{"formula": "interface of Ga0.625Al0.375N with Al0.8125In0.1875N, coherently strained to (0001)-oriented Al0.8125In0.1875N", "xc": "HSE06 with spin–orbit coupling", "remark": "the electron barrier from the first layer into the second missed its lab check", "calculated energy gap of Al0.8125In0.1875N [eV]": 3.905}
{"formula": "interface of Ga₀.₈₁₂₅Al₀.₁₈₇₅N with Al₀.₆₈₇₅In₀.₃₁₂₅N, coherently strained to (101̄0)-oriented GaN", "xc": "HSE06 with spin–orbit coupling", "remark": "the electron barrier from the first layer into the second missed its lab check", "calculated energy gap of Al0.6875In0.3125N [eV]": 3.229}
{"formula": "interface of Zn₀.₄₃₇₅Mg₀.₅₆₂₅Se₀.₃₁₂₅Te₀.₆₈₇₅ with InAs₀.₂₅P₀.₄₃₇₅Sb₀.₃₁₂₅, coherently strained to (110)-oriented GaSb", "xc": "HSE06 with spin–orbit coupling", "calculated energy gap of InAs₀.₂₅P₀.₄₃₇₅Sb₀.₃₁₂₅ [eV]": 0.413}
{"formula": "interface of GaN with In₀.₁₂₅Al₀.₃₇₅Ga₀.₅N, coherently strained to (0001)-oriented GaN", "xc": "HSE06 with spin–orbit coupling", "remark": "the electron barrier from the first layer into the second missed its lab check", "calculated energy gap of In₀.₁₂₅Al₀.₃₇₅Ga₀.₅N [eV]": 3.436}